Simulation summary

Compound & Space group & Case & Functional & Calculated band gap [eV] \\
\hline
YSc2InN4 & I-4m2 & (100) surface, 9.3 Å film & DFT-PBEsol & 1.0 \\
Mo$_{2}$SSe$_{2}$Te & - & 2D sheet & RPBE & 1.4 \\
W2Mo2S5Te3 & Cm & sheet, 2 layers & DFT-PBE & 1.2 \\
Al$_{2}$As$_{4}$GaIn$_{2}$P & Cm, #8 & - & PBE0@PBE & 1.9 \\
Al$_{2}$AsIn$_{3}$Sb$_{4}$ & R3m, #160 & (11-20) surface plane, 4.4 Å film & DFT-r2SCAN & 1.6 \\
GaLiSSe & Pmn2$_{1}$, #31 & - & HSE06@PBE & 1.7 \\
GeS$_{2}$Se$_{2}$Sn & Cm, #8 & 2D sheet, 1 layer & PBE+D3(BJ) & 0.3 \\
ordered Ge$_{0.75}$Si$_{0.25}$ & P6$_{3}$mc, #186 & (10-10) surface plane, 13.7 Å film, hydrogen-capped & rev-vdW-DF2 & 0.6 \\
Pb4SnS4Se & I4mm & - & vdW-DF & 0.5 \\
Hf$_{3}$SSe$_{5}$ & P31m, #157 & - & MS2 & 0.5 \\
TiSi$_{2}$ (titanium disilicide) & - & film, in (100) orientation,, about 7 Å thick, with Hf for the outermost Ti & WC & 0.0 \\
N$_{2}$ScY & C2/m, #12 & (0 1 0) surface plane, 8.3 Å film & DFT-PBEsol & 0.3 \\